When a Ge atom (bonded to 4 O, and to Cu of the surface) of intact adsorbed Ge(OMe)4 on adsorbate-free Cu(111) (1.14 nm⁻² coverage) is calculated with r²SCAN ΔSCF on r²SCAN+rVV10 geometries (remark: its lab check passed, but had no case like this; a 3p hole stands in for the 3d one; at best metastable, as a reacted form is lower), the core-level Ge 3d5/2 binding energy (from the Fermi level, calibrated to one measured line) is 29.69 eV.
When polar orthorhombic ZrO2 (space group Pca2_1) with 3.12% of the cations replaced by La and 3.12% by V (all stresses relaxed to zero, one SQS model Zr30LaVO64, homogeneous (not domain-wall) switching with polar and spacer layers swapped) is calculated with r²SCAN+rVV10 (remark: this method missed its lab check; real films switch at far lower fields), the intrinsic coercive field from the path's steepest slope (forward) is 6.4 MV/cm and the intrinsic coercive field from the path's steepest slope (backward) is 7.4 MV/cm.
We ran PBEsol on the band of the Hf-Cl stretch of Cl bonded to Hf (the lower in wavenumber of 2 such; one mode per cell) at the reacting site after the step HfCl4 → HfCl3* + Cl* on adsorbate-free InAs(110) (A_cell = 1.6 nm²) (remark: the product may have lower forms) and found that its mean length of the stretching bonds is 2.325 Å.
When Ru-site Nb in amorphous Ru80P20 (averaged over the different sites) is calculated with r2SCAN (remark: not checked against measurements; a learned potential made the glass), the substitution energy (against bulk Nb and bulk Ru) is -1.25 eV.